InP2S7Tl (space group C2, #5), Ge on the P site, 16.7% Ge substitution / DFT (PBE) (remark: doubtful: the moment doesn't fit the electron count, so bands are partly filled on this k-mesh) / total spin moment ms of the cell: 0.611 Bohr magnetons / largest local spin magnetic moment μ_spin: 0.148 Bohr magnetons
MoNa2O6Ti (space group R3, #146), Bi on the Ti site, 1 in every 4 substituted / LDA+U (remark: doubtful: the run may have ended in a false, metastable or unconverged electronic or spin state) / total spin moment ms of the cell: 0.000 Bohr magnetons / largest local spin magnetic moment μ_spin: 0.000 Bohr magnetons
MgCdZn2O4 (space group Pm), neutral Mg vacancy, 32-atom cell / DFT (PBEsol) (remark: doubtful: the moment doesn't fit the electron count, so bands are partly filled on this k-mesh) / total spin moment ms of the cell: 1.852 Bohr magnetons / largest local spin magnetic moment μ_spin: 0.190 Bohr magnetons
B2 ScRh (space group Pm-3m), neutral Rh-on-Sc antisite, 32-atom cell / DFT (PBEsol) (remark: doubtful: the moment doesn't fit the electron count, so bands are partly filled on this k-mesh) / total spin moment ms of the cell: 1.567 Bohr magnetons / largest local spin magnetic moment μ_spin: 0.336 Bohr magnetons
AlAsGaSb (space group R3m, #160), neutral missing Al atom, 28 atoms/cell / DFT (PBEsol) (remark: doubtful) / total spin moment ms of the cell: 0.244 Bohr magnetons / largest local spin magnetic moment μ_spin: 0.024 Bohr magnetons
BrCl3Cs2Rb2 (space group Pmm2, #25), neutral missing Cs atom (site 2 of 2), 32-atom supercell at +0.8% (100) epitaxial strain, {110} in tetragonal indexing / DFT (PBE) / total spin moment ms of the cell: 0.941 Bohr magnetons / largest local spin magnetic moment μ_spin: 0.120 Bohr magnetons
Cl2H4MnO2 (space group C2/m, #12), Br on the Cl site, 1 in every 8 substituted / r2SCAN meta-GGA (remark: not the ground state) / total spin moment ms of the cell: 20 Bohr magnetons / largest local spin magnetic moment μ_spin: 4.555 Bohr magnetons
ordered PbS0.5Se0.5 (space group R-3m, #166), P on the S site, 25% P substitution / revPBE (remark: doubtful) / total spin moment ms of the cell: 0.000 Bohr magnetons / largest local spin magnetic moment μ_spin: 0.000 Bohr magnetons
BaSr2Ti3O9 (space group P-3m1), neutral O vacancy (site 2 of 2), 30-atom cell / r2SCAN meta-GGA (remark: doubtful: the moment doesn't fit the electron count, so bands are partly filled on this k-mesh) / total spin moment ms of the cell: 1.405 Bohr magnetons / largest local spin magnetic moment μ_spin: 0.092 Bohr magnetons
O2Zr (space group P-3m1, #164), N on the O site, 8.33% N substitution / PBE+D3(BJ) / total spin moment ms of the cell: 1 Bohr magnetons / largest local spin magnetic moment μ_spin: 0.494 Bohr magnetons
As2In6P3Sb (space group P31m, #157), O on the P site, 1 in every 9 substituted / r2SCAN meta-GGA (remark: doubtful) / total spin moment ms of the cell: 0.249 Bohr magnetons / largest local spin magnetic moment μ_spin: 0.008 Bohr magnetons
Cr2O4Zn (space group I41/amd, #141), neutral missing Cr atom, 28 atoms/cell / r2SCAN+rVV10 / total spin moment ms of the cell: 2 Bohr magnetons / largest local spin magnetic moment μ_spin: 2.406 Bohr magnetons